First-principles data

According to r²SCAN, the 12 O atoms (those within 4 Å of the defect) at an O vacancy (charge 0; the missing O was bonded to 1 Ga and 2 Zn; nearest metals Ga at 1.4 Å, Zn at 1.8 Å, Zn at 1.9 Å, Ga at 2.9 Å and Ga at 3.0 Å) in amorphous InGaZnO4 (cooled at 3 K/ps) (remark: not checked against measurements; a learned potential made the glass) has an initial-state ⟨EB(defect) − EB(no defect)⟩ for the O 1s level of the same atoms of -0.10 eV.